Computed values

a-Si<sub>0.53</sub>Mg<sub>0.39</sub>La<sub>0.08</sub>O<sub>1.241</sub>N<sub>0.219</sub>; r2SCAN+rVV10 (remark: a learned potential made the glass); Cahill-Pohl minimum thermal conductivity at 300 K 1.2 W/(m K); Cahill-Pohl minimum thermal conductivity at high temperature 1.4 W/(m K); longitudinal speed of sound 6.55 km/s; transverse speed of sound 3.49 km/s
a-(HfO<sub>2</sub>)<sub>0.495</sub>(ZrO<sub>2</sub>)<sub>0.407</sub>(Sc<sub>2</sub>O<sub>3</sub>)<sub>0.099</sub>; r2SCAN+rVV10 (remark: a learned potential made the glass); Cahill-Pohl minimum thermal conductivity at 300 K 1.0 W/(m K); Cahill-Pohl minimum thermal conductivity at high temperature 1.2 W/(m K); longitudinal speed of sound 5.42 km/s; transverse speed of sound 2.80 km/s